According to PBE0-D3(BJ), the gas-phase reaction AlMe2Cl(py) → AlMe2Cl + pyridine (py: pyridine) has an Al-N bond length to the leaving ligand in the reactant of 2.036 angstrom, a Σ(Wiberg-Mayer bond orders) to the leaving ligand of 0.42, a relaxed bond stiffness (inverse compliance) of the bond being cleaved of 119 N/m, a net charge on the dissociating ligand in the undissociated reactant from Bader analysis of 0.01 e and an electronic dissociation energy to unrelaxed fragments of 163 kJ mol⁻¹. According to PBE0-D3(BJ), the gas-phase reaction AlCl2(hmds) → AlCl2 + hmds (hmds: bis(trimethylsilyl)amido) has an Al-N bond length to the leaving ligand in the reactant of 1.769 angstrom, a Σ(Wiberg-Mayer bond orders) to the leaving ligand of 0.78, a relaxed bond stiffness (inverse compliance) of the bond being cleaved of 366 N/m, a net charge on the dissociating ligand in the undissociated reactant from Bader analysis of -0.79 e and an electronic dissociation energy to unrelaxed fragments of 472 kJ mol⁻¹. According to PBE0-D3(BJ), the gas-phase reaction AlMeCl2(NCMe) → AlMeCl2 + MeCN (NCMe: acetonitrile) has an Al-N bond length to the leaving ligand in the reactant of 2.002 angstrom, a Σ(Wiberg-Mayer bond orders) to the leaving ligand of 0.42, a relaxed bond stiffness (inverse compliance) of the bond being cleaved of 112 N/m, a net charge on the dissociating ligand in the undissociated reactant from Bader analysis of 0.01 e and an electronic dissociation energy to unrelaxed fragments of 131 kJ mol⁻¹. At the PBE0-D3(BJ) level, the gas-phase reaction Al(NHtBu)3 → Al(NHtBu)2 + NHtBu shows an Al-N bond length to the leaving ligand in the reactant of 1.781 angstrom, a Σ(Wiberg-Mayer bond orders) to the leaving ligand of 0.89, a relaxed bond stiffness (inverse compliance) of the bond being cleaved of 360 N/m, a net charge on the dissociating ligand in the undissociated reactant from Bader analysis of -0.81 e and an electronic dissociation energy to unrelaxed fragments of 407 kJ mol⁻¹. At the PBE0-D3(BJ) level, the gas-phase reaction Al(iPr-fmd)3 → Al(iPr-fmd)2 + iPr-fmd (iPr-fmd: N,N'-diisopropylformamidinato) shows an Al-N bond length to the leaving ligand in the reactant of 2.011 angstrom, a Σ(Wiberg-Mayer bond orders) to the leaving ligand of 0.87, a net charge on the dissociating ligand in the undissociated reactant from Bader analysis of -0.84 e and an electronic dissociation energy to unrelaxed fragments of 504 kJ mol⁻¹. At the PBE0-D3(BJ) level, the gas-phase reaction AlH2(NEtMe) → AlH2 + NEtMe shows an Al-N bond length to the leaving ligand in the reactant of 1.771 angstrom, a Σ(Wiberg-Mayer bond orders) to the leaving ligand of 0.99, a relaxed bond stiffness (inverse compliance) of the bond being cleaved of 388 N/m, a net charge on the dissociating ligand in the undissociated reactant from Bader analysis of -0.78 e and an electronic dissociation energy to unrelaxed fragments of 401 kJ mol⁻¹. At the PBE0-D3(BJ) level, the gas-phase reaction AlCl2(NSi2H6) → AlCl2 + NSi2H6 (NSi2H6: disilylamido) shows an Al-N bond length to the leaving ligand in the reactant of 1.767 angstrom, a Σ(Wiberg-Mayer bond orders) to the leaving ligand of 0.84, a relaxed bond stiffness (inverse compliance) of the bond being cleaved of 375 N/m, a net charge on the dissociating ligand in the undissociated reactant from Bader analysis of -0.80 e and an electronic dissociation energy to unrelaxed fragments of 466 kJ mol⁻¹. According to PBE0-D3(BJ), the gas-phase reaction AlEt3(NHMe2) → AlEt3 + HNMe2 has an Al-N bond length to the leaving ligand in the reactant of 2.070 angstrom, a Σ(Wiberg-Mayer bond orders) to the leaving ligand of 0.40, a relaxed bond stiffness (inverse compliance) of the bond being cleaved of 104 N/m, a net charge on the dissociating ligand in the undissociated reactant from Bader analysis of 0.02 e and an electronic dissociation energy to unrelaxed fragments of 156 kJ mol⁻¹. According to PBE0-D3(BJ), the gas-phase reaction AlH3(NMe3) → AlH3 + NMe3 has an Al-N bond length to the leaving ligand in the reactant of 2.051 angstrom, a Σ(Wiberg-Mayer bond orders) to the leaving ligand of 0.41, a relaxed bond stiffness (inverse compliance) of the bond being cleaved of 120 N/m, a net charge on the dissociating ligand in the undissociated reactant from Bader analysis of 0.00 e and an electronic dissociation energy to unrelaxed fragments of 169 kJ mol⁻¹. At the PBE0-D3(BJ) level, the gas-phase reaction AlH(NMe2)2 → AlH(NMe2) + NMe2 shows an Al-N bond length to the leaving ligand in the reactant of 1.777 angstrom, a Σ(Wiberg-Mayer bond orders) to the leaving ligand of 0.90, a relaxed bond stiffness (inverse compliance) of the bond being cleaved of 376 N/m, a net charge on the dissociating ligand in the undissociated reactant from Bader analysis of -0.80 e and an electronic dissociation energy to unrelaxed fragments of 379 kJ mol⁻¹.